Computed values

Ge-doped rock-salt MgO (1 Ge replacing Mg, 1 Mg vacancy, 16 formula units), zero-stress geometry in I4/mmm, lowest-energy atomic arrangement found, axes chosen so that apc ≤ bpc ≤ cpc
functional: PBEsol on r2SCAN+rVV10 geometries
remark: not checked against measurements
mean Born effective charge of O along a: -1.96 e
mean Born effective charge of O along b: -1.96 e
mean Born effective charge of O along c: -1.93 e

perovskite BaTiO3 where K substitutes for 1 Ba and Nb substitutes for 1 Ti, per 8 formula units, unstressed Cm phase, single quasi-random configuration, pseudocubic frame with a ≤ b ≤ c
functional: PBEsol on r2SCAN+rVV10 geometries
remark: not checked against measurements
mean Born effective charge of O along a: -3.02 e
mean Born effective charge of O along b: -3.02 e
mean Born effective charge of O along c: -2.98 e

Zr-site co-substituted SrZrO3 perovskite (1 Sc + 1 Ta, 8-f.u. cell), zero-stress geometry in P-1, lowest-energy atomic arrangement found, axes chosen so that apc ≤ bpc ≤ cpc
functional: PBEsol on r2SCAN+rVV10 geometries
remark: not checked against measurements
mean Born effective charge of O along a: -2.78 e
mean Born effective charge of O along b: -2.81 e
mean Born effective charge of O along c: -2.82 e